Calculated properties

Q: What does DFT (PBEsol) give for NbSi2 [P6_222] (C40-type structure, fully relaxed shear deformation in the (0001)[01-10] system)?
A: The true shear stress at a shear strain of 1.4% is 1.93 GPa, the true shear stress at a shear strain of 3.5% is 4.81 GPa, the true shear stress at a shear strain of 7% is 9.50 GPa, the true shear stress at a shear strain of 10.5% is 13.9 GPa, the true shear stress at a shear strain of 14% is 17.7 GPa and the true shear stress at a shear strain of 17.5% is 20.6 GPa.

Task: estimate the DFT (PBEsol) result for Ni [Fm-3m] (under (111)[-1-12] shear, all other stress components relaxed).
Answer: true shear stress at a shear strain of 1.4% 1.22 GPa, true shear stress at a shear strain of 3.5% 3.20 GPa, true shear stress at a shear strain of 7% 6.70 GPa, true shear stress at a shear strain of 10.5% 10.1 GPa and true shear stress at a shear strain of 14% 13.2 GPa

Task: estimate the r2SCAN meta-GGA result for ZrN [Fm-3m] (under a constant hydrostatic pressure of 4 GPa, in shear on (110) along [1-10], other stresses relaxed, stress and strain counted from the hydrostatic state) (remark: past the first instability in r2SCAN).
Answer: true shear stress at a shear strain of 14% 27.1 GPa, true shear stress at a shear strain of 17.5% 28.8 GPa, true shear stress at a shear strain of 21% 29.0 GPa and true shear stress at a shear strain of 24.5% 27.9 GPa

Q: What does DFT (PBEsol) give for NiSi2 [Fm-3m] (CaF2-type, under pure shear stress on (001) along [110])?
A: The true shear stress at a shear strain of 1.4% is 1.14 GPa, the true shear stress at a shear strain of 3.5% is 2.78 GPa, the true shear stress at a shear strain of 7% is 5.22 GPa, the true shear stress at a shear strain of 10.5% is 7.24 GPa, the true shear stress at a shear strain of 14% is 8.99 GPa and the true shear stress at a shear strain of 17.5% is 11.1 GPa.

Task: estimate the r2SCAN meta-GGA result for NiAl3 [Pnma] (cementite-type structure, axes c < a < b, in shear on (110) along [001], other stresses relaxed) (remark: past the peak, where the crystal may have given way).
Answer: true shear stress at a shear strain of 13.6% 4.52 GPa

Q: What does r2SCAN meta-GGA give for Ga2O3 [R-3c] (corundum lattice, sheared along [-1100] on the (0001) plane, remaining stresses kept at zero) (remark: past the first instability in r2SCAN)?
A: The true shear stress at a shear strain of 17.5% is 12.3 GPa, the true shear stress at a shear strain of 21% is 13.3 GPa, the true shear stress at a shear strain of 22.8% is 13.1 GPa and the true shear stress at a shear strain of 24.5% is 12.7 GPa.

Task: estimate the DFT (PBEsol) result for Si [P6_3/mmc] (hexagonal-diamond structure, in shear on (10-10) along [-12-10], other stresses relaxed).
Answer: true shear stress at a shear strain of 1.4% 0.91 GPa, true shear stress at a shear strain of 3.5% 2.24 GPa, true shear stress at a shear strain of 7% 4.19 GPa, true shear stress at a shear strain of 10.5% 5.79 GPa, true shear stress at a shear strain of 14% 7.06 GPa and true shear stress at a shear strain of 17.5% 7.97 GPa

Q: What does RPBE give for BaTiO3 [P4mm] (tetragonal perovskite structure, in shear on (010) along [101], other stresses relaxed) (remark: in r2SCAN the structure is unstable, or nearly so, even before it's strained; the structure may change to another form before the highest stress)?
A: The true shear stress at a shear strain of 17.5% is 5.43 GPa, the true shear stress at a shear strain of 21% is 6.09 GPa, the true shear stress at a shear strain of 24.5% is 6.66 GPa, the true shear stress at a shear strain of 28% is 7.15 GPa, the true shear stress at a shear strain of 31.5% is 7.50 GPa and the true shear stress at a shear strain of 35% is 7.69 GPa.